{"compound": "Sn-substituted perovskite SrZrO3 (6 Sn on Zr sites per 8 formula units)", "system": "disorder modeled by one quasirandom supercell at zero stress", "method": "HSE06 on r²SCAN+rVV10 geometries", "remark": "not checked against measurements", "ΔEf w.r.t. 0.25 SrZrO3 + 0.75 SrSnO3 (both perovskite) [meV per formula unit]": -27.4}